DFT results

Compound & Space group & Case & Method & Seebeck coefficient S at T = 900 K and doping concentration 1e+18 cm⁻³ [uV/K] & Seebeck coefficient S at T = 900 K and doping concentration 1e+19 cm⁻³ [uV/K] & Seebeck coefficient S at T = 900 K and doping concentration 1e+20 cm⁻³ [uV/K] & Seebeck coefficient S at T = 900 K and doping concentration 1e+21 cm⁻³ [uV/K] \\
\hline
Cs$_{3}$As$_{5}$O$_{9}$ & P31m & n-type carriers & r²SCAN+SOC & -599 & -402 & -213 & -76 \\